{"formula": "In-Ga-Zn oxide (amorphous, 2:1:3 metal atomic ratio)", "case": "O atom (bonded to 2 In and 1 Zn; 3.10 Å from the defect) at an O vacancy (charge 0; the missing O was bonded to 1 In and 2 Zn; nearest metals Zn at 1.2 Å, In at 1.8 Å, Zn at 2.5 Å, Zn at 3.3 Å and Zn at 3.3 Å)", "xc": "HSE06 on r2SCAN geometries", "remark": "such values missed their lab check; a learned potential made the glass", "¹⁷O quadrupolar coupling constant C_Q [MHz]": 5.45}
{"formula": "non-crystalline Ga-Zn oxide of metal composition Ga:Zn = 5:1", "case": "O atom (neighbours Ga at 1.82 Å (which has 4 O), Ga at 1.85 Å (3 O), Ga at 1.86 Å (5 O); 2.46 Å from the defect) at an O vacancy holding one H (charge -1; as H on metal; the missing O was bonded to 3 Ga; nearest metals Ga at 1.5 Å, Ga at 1.5 Å, Ga at 1.8 Å, Ga at 3.3 Å and Ga at 3.5 Å)", "xc": "HSE06 on r2SCAN geometries", "remark": "such values missed their lab check; a learned potential made the glass; metals trap two of the electrons; the sign means little, as η is near 1", "¹⁷O quadrupolar coupling constant C_Q [MHz]": 4.86, "asymmetry η_Q of the quadrupole coupling tensor": 0.90}